DFT results

LaCoC in P42/mmc was studied in r2SCAN-L (remark: doubtful: the k-mesh, or the interpolation on it, may be too coarse), where its DOS near EF (about ±0.4 eV) equals 0.685 states/eV per atom.